| crystal | symmetry | case | method | remark | result | expt. |
|---|---|---|---|---|---|---|
| beta-NiZn | Pm-3m | - | PBE | - | ρ_calc 8.498 g/cc; average nearest-neighbour interatomic distance 2.507 Å; lattice parameter a 2.894 Å; mean bond length between the Zn site and its 8 nearest neighbours 2.507 Å | a = 2.908 Å (β, B2) |
| NaZn₂Ge₂ | I4/mmm | - | PBE+D3(BJ) | - | electronic DOS in a window of about ±0.2 eV centered on the Fermi energy 0.193 states/eV per atom | - |
| CrTi2VC4 | C2/m | +1.6% biaxial strain in the (100) plane | GFN1-xTB (tight binding) | - | cell volume per atom 8.7 Å³/atom | - |
| KFeSSe | Cc | - | PBEsol | not the ground state | cell volume per atom 24.0 Å³/atom | - |
| SnSi₅ | Imm2 | same cell size and shape as GeSi₅ | GFN1-xTB (tight binding) | - | incompressibility 103 GPa | - |
| SnSrHf₂O₆ | P4/mmm | pressurized to 3 GPa | LDA | - | cell volume per atom 13.2 Å³/atom | - |
| AgCu₂Al | F-43m | pressurized to 3 GPa | EAM (force field) | - | cell volume per atom 14.1 Å³/atom | - |
| Ag3In | I4/mmm | at 6 GPa | PBE | - | electronic DOS in a window of about ±0.2 eV centered on the Fermi energy 0.278 states/eV per atom; average Fermi velocity 12.90 10⁵ m/s | - |
| Ru₂IrCo | P3m1 | (0001) plane strained biaxially by +1% | r²SCAN | - | magnetic moment 0.52 μ_B/atom | - |
| tetragonal rutile SnO₂ | - | pressurized to 4.5 GPa | HSE03 | - | theoretical band gap 2.41 eV | SnO2 (P42/mnm): band gap = 3.6 eV (n-type) |
| Ge₂SbGaTe₅ | P3m1 | P3m1 site ordering, fraction of unlike pairs = 30% | PET-OMat-S (machine-learned potential) | doubtful: it includes the strain energy of another functional's geometry | total energy minus that of the P3m1 configuration in which 20% of pairs are unlike -3.975 meV atom⁻¹ | - |
| ordered Ta₀.₅Nb₀.₅Ru | P4/mmm | (001) plane strained biaxially by +0.8% | PBEsol | - | lattice parameter a 3.056 Å; c 6.703 Å; ρ_calc 12.63 g/cc; average nearest-neighbour interatomic distance 2.702 Å; shortest Ru–X distance (X in the first shell) 2.668 Å; maximum first-shell bond length around ruthenium 3.130 Å | - |
| NaLiFe₂F₇ | Imma | - | PBE+U | - | lattice parameter a 7.432 Å; cell length b 10.74 Å; c 7.140 Å | - |
| CuCdSn₂O₆ | R3 | - | MACE-MPA-0 (machine-learned potential) | without LO-TO splitting | highest phonon wavenumber at q = 0 (without LO–TO splitting) 552 cm⁻¹ | - |
| Ca3BaS | Pm-3m | - | PET-OMAD-S (machine-learned potential) | without LO-TO splitting | highest phonon wavenumber at q = 0 (without LO–TO splitting) 216 cm⁻¹ | - |
| ordered Ba₀.₅Sr₀.₅TiO₃ | Pm | - | PBE | - | lattice parameter a 4.039 Å; cell length b 3.954 Å; c 8.063 Å; ρ_calc 5.373 g/cc; average nearest-neighbour interatomic distance 2.056 Å; β angle of the conventional unit cell 90.41 degrees | - |